Simulation summary

## ordered Mg₀.₄Zn₀.₆O (space group Cm, No. 8)
GGA-PBEsol results
average electron effective mass: 0.24 m_0